First-principles data

| crystal | case | method | remark | ΔE_seg^s, bulk Ir substitutional site → Ir fracture surface (negative if segregation is favored) [eV] |
|---|---|---|---|---|
| Mo segregant at the N-terminated Ir(111)/TiN(111) coincidence interface | A = 1.02 nm² per solute, coincidence lattice of 16:13 surface meshes, azimuthal rotation 13.9°, TiN strained by 0.8% and 0.8% | DFT-r2SCAN | not checked against measurements; an idealized interface, with no sites tried inside the TiN | -0.82 |